First-principles data

formula	space group	case	method	remark	result	observed
GaAlPAs	Pmm2	-	GW (G₀W₀@r²SCAN)	-	theoretical smallest valence-to-conduction band gap at the same k-point 2.248 eV	-
Cd2InVAs4	I-4	+1.5% biaxial strain in the (001) plane	r²SCAN	-	cell parameter a 6.121 Å; lattice parameter c 11.34 Å; crystal density 5.397 g/cc; avg. NN distance r_NN 2.475 Å; smallest first-neighbour distance of cadmium 2.670 Å; longest Cd–neighbour distance in the first coordination sphere 2.697 Å	-
V₂IrCo	R3̄m	-	GGA-PBEsol	not the ground state	mean density of states in a window of roughly ±0.4 eV centred on E_F 1.734 states/eV per atom; maximum phonon frequency at Γ (simulation cell) 233.8 cm-1; maximum local spin moment 1.353 Bohr magnetons	-
W₄S₆TeSe	Pm	-	r²SCAN+D3(BJ)	-	volume per atom 19.2 Å^3/atom	-
Al₄N₂AsSb	Pmm2	ε_biax = -1% in the (100) plane	r²SCAN	doubtful: the k-mesh, or the interpolation on it, may be too coarse	cell parameter a 3.359 Å; crystal density 4.253 g/cc; avg. NN distance r_NN 2.081 Å; smallest first-neighbour distance of antimony 2.587 Å; longest Sb–neighbour distance in the first coordination sphere 2.714 Å; strain along the (100) plane normal 0.653 %	-
K₃In₂Br₅	I4/mmm	ε_biax = -2.4% in the (100) plane	GGA-PBEsol	-	hole eff. mass (directional harmonic avg.) 0.383 m0; E_strained − E_unstrained 4.010 meV atom⁻¹; average in-plane normal stress (+ tensile, − compressive) -0.767 GPa	-
PtMn	P4/mmm	ε_biax = +2% in the (100) plane	MS-PBEl	doubtful: the run may have ended in a false, metastable or unconverged electronic or spin state	mean density of states in a window of roughly ±0.4 eV centred on E_F 0.430 states/eV per atom	-
HgSb₂SeSCl₂	Cm	ε_biax = +1% in the (100) plane	evGW0@r²SCAN	-	theoretical VBM–CBM gap 2.32 eV	-
TiZrVS6	P3m1	on the lattice of HfZrVS6	GGA-PBEsol	-	maximum local spin moment 1.418 Bohr magnetons	-
Mg₅SeTe₄	I4̄	-	GGA-PBEsol	-	static dielectric constant 7.9	-
Ta₃TiC₂Si₂	P3m1	-	PET-OMat-S (machine-learned potential)	-	volume per atom 13.6 Å^3/atom	-
Hf3Zr6Ti3Fe2Se4	P31m	at 6 GPa	HSE	-	volume per atom 17.4 Å^3/atom	-
Zr₆AuSn	Pm3̄	-	r²SCAN	-	E_form -0.41 eV atom⁻¹	-
Mn₃ZnC₂	P6₃/mmc	NSP calculation	GGA-PBEsol	-	mean density of states in a window of roughly ±0.4 eV centred on E_F 1.172 states/eV per atom; ΔE vs. FM start 163.8 meV per Mn atom	-
SrP2PtO6	R-3m	-	r²SCAN	-	crystal density 5.731 g/cc; avg. NN distance r_NN 1.793 Å; cell parameter a 5.209 Å; lattice parameter c 16.30 Å; average P-site bond length (3 nearest neighbors) 1.616 Å	-
rock-salt cadmium(II) sulfide	-	-	GW (G₀W₀@PBE)	-	theoretical VBM–CBM gap 0.97 eV	CdS (wurtzite, P63mc): band gap 2.41 eV (300 K)
Al2TiO5	Pnnm	at 10 GPa	GGA-PBEsol	-	effective mass of electrons 1.92 m0	-
U₂Ni₂In	P4/mbm	ε_biax = +0.8% in the (001) plane	PET-OMat-S (machine-learned potential)	-	volume per atom 19.3 Å^3/atom	-
Ti3Ag3Ir2	R-3m	-	GGA-PBEsol	-	volume per atom 15.4 Å^3/atom	-
CoNi8CuSn2	P3m1	-	HISS	doubtful: the cell isn't fully relaxed	mean density of states in a window of roughly ±0.4 eV centred on E_F 0.241 states/eV per atom; spin polarization near E_F 20.99 %; maximum local spin moment 2.423 Bohr magnetons	-
Ni₂GeS₄	Fd3̄m	-	HSE	doubtful: the run may have ended in a false, metastable or unconverged electronic or spin state	theoretical VBM–CBM gap 0.00 eV	-
CaIn₃	Pm3̄m	in the CaPb₃ lattice	r²SCAN	doubtful	mean density of states in a window of roughly ±0.2 eV centred on E_F 0.541 states/eV per atom; mean Fermi velocity ⟨v_F⟩ 8.313 10⁵ m/s	-
C24H15F6O8PSe8	P-1	on the lattice of C24H15F6O8PS8	PBEsol+D3(BJ)	-	theoretical VBM–CBM gap 0.00 eV	-
MnNiSi4	P4/mmm	-	MACE-MPA-0 (machine-learned potential)	-	K_0 161 GPa	-
Sr₂Ag₂PSb	P6̄m2	-	GGA-PBEsol	doubtful: the average over energy may be far from the value at the Fermi level itself, and can even change the other way	mean density of states in a window of roughly ±0.2 eV centred on E_F 0.070 states/eV per atom	-
Co₅Ga₃	Cmmm	-	DFT-LDA	-	volume per atom 11.0 Å^3/atom	-
triniobium aluminide (Nb₃Al)	P4/mmm	-	MS2	-	mean density of states in a window of roughly ±0.2 eV centred on E_F 0.683 states/eV per atom	-
Si2CO6	C2	+1.5% biaxial strain in the (001) plane	r²SCAN+D3(BJ)	-	E_strained − E_unstrained 1.997 meV atom⁻¹; average in-plane normal stress (+ tensile, − compressive) 2.533 GPa	-
Nb₁₆CuPt	Cmmm	under biaxial strain of +2.4% in the (010) plane, other dimensions fixed	r²SCAN	-	avg. NN distance r_NN 2.820 Å; smallest first-neighbour distance of platinum 2.851 Å; longest Pt–neighbour distance in the first coordination sphere 2.872 Å	-
Mn₂Pt₃Ni₃	P1	-	PBEsol+DMFT	-	largest long-lived d-shell local moment in the paramagnetic state 3.418 Bohr magnetons; largest instantaneous d-electron local moment 3.611 Bohr magnetons	-
Cd₅ZnS₃Se₃	P3m1	ε_biax = -0.75% in the (101̄0) plane	r²SCAN	-	effective mass of electrons 0.13 m0	-
BiMoN₃	Ama2	-2% [100] uniaxial strain	GGA-PBEsol	-	hole eff. mass (directional harmonic avg.) 0.433 m0; E_strained − E_unstrained 3.983 meV atom⁻¹; σ (uniaxial, tension positive) -4.100 GPa	-